Calculated properties

When GdPd in Cmcm is calculated with revPBE+D3, the spin moment of Gd is 6.97 μB.